Calculated properties

With r²SCAN+rVV10, we obtain for selenium(IV) oxide in P21/m a formation energy of -0.6 eV/atom. Measurements on SeO2 (P42/mbc) find a formation enthalpy of -225 kJ/mol, or -0.777 eV/atom (298 K).

With HSE06, we obtain for strontium metatantalate in P-31m a computed band gap of 6.1 eV. In the lab, SrTa2O6 (orthorhombic, Pnma) shows a band gap of 4.4 eV.

Calculations on FeV2SbO8 in Cmmm with r²SCAN+U yield a lead of parallel spins over the best other order of -34 meV per magnetic atom.

Calculations on Ni8As in I4/mmm with GGA-PBE yield a density of 9.00 g/cm³, an energy above competing phases of 30 meV/atom, a cohesive energy of 4.62 eV/atom and a states at Fermi level of 1.33 per eV per atom.

With r²SCAN0, we obtain for CsSiBO4 in Pnma a computed band gap of 8.1 eV.

Calculations on CuZn2GaSe4 in P2221 with r²SCAN+rVV10 yield a net magnetic moment of 0.0 μB/atom.

With r²SCAN+U, we obtain for KFeF3 in I4/mcm a net magnetic moment of 0.0 μB/atom.

With r²SCAN+rVV10, we obtain for Sr(OH)F in P1 a volume of 12 Å³/atom.